First-principles data

Q: What does PBEsol ΔSCF on r2SCAN geometries give for a Hf atom (bonded to 7 O at 2.03 to 2.82 Å; 3.0 Å from the defect's centre; 2.8 Å into the amorphous HfO2 from the electrode's outer plane) at F on N's site (in the electrode's outer plane) in a stack of TiN(001)/a-HfO2/TiN(001) (+5.2 O/nm²) (remark: atoms' shifts narrowly missed their lab check; one small model of the interface; the stack has a lower, rebuilt form; includes a wider rearrangement of the stack; atoms move off their sites; the oxide's binding energies are probably too high)?
A: The shift in Hf 4f core-electron binding energy (CEBE) on going from HfF4 gas (vacuum-level zero) to the solid (Fermi-level zero) is -8.53 eV.

Q: What does LAK ΔSCF on r2SCAN geometries give for a Hf atom (bonded to 5 O at 2.05 to 2.15 Å; 2.2 Å from the defect's centre; 2.8 Å into the amorphous HfO2 from the electrode's outer plane) at an O vacancy (1.8 Å into the amorphous HfO2 from the electrode's outer plane) in a stack of Ti3AlC(001)/a-HfO2/Ti3AlC(001) MIM structure (remark: atoms' shifts narrowly missed their lab check; one small model of the interface; the stack's own moments are left out; a final state screened by an electron from the metal, up to 1 eV under the poorly screened one; the oxide's binding energies are probably too high)?
A: The shift in Hf 4f core-electron binding energy (CEBE) on going from HfF4 gas (vacuum-level zero) to the solid (Fermi-level zero) is -8.41 eV.

Q: What does PBEsol ΔSCF on r2SCAN geometries give for a Hf atom (bonded to 4 O at 2.00 to 2.04 Å and 1 W at 3.18 Å; 2.5 Å into the amorphous HfO2 from the electrode's outer plane) in a stack of amorphous HfO2 between W(110) electrodes (remark: atoms' shifts narrowly missed their lab check; one small model of the interface; the stack has a lower, rebuilt form; a final state screened by an electron from the metal, up to 1 eV under the poorly screened one; the oxide's binding energies are probably too high)?
A: The shift in Hf 4f core-electron binding energy (CEBE) on going from HfF4 gas (vacuum-level zero) to the solid (Fermi-level zero) is -9.26 eV.